First-principles data

| compound | case | functional | remark | local moment on the Ag atom (charge +3, in its PAW sphere) [μB] | local moment on the Ag atom (charge +2, in its PAW sphere) [μB] | local moment on the Ag atom (charge 0, in its PAW sphere) [μB] | local moment on the Ag atom (charge -2, in its PAW sphere) [μB] |
|---|---|---|---|---|---|---|---|
| hexagonal GeO₂ | Ag-for-Ge substitution | DFT (r2SCAN) | the spin is unsure | 0.01 | 0.43 | 0.19 | 0.45 |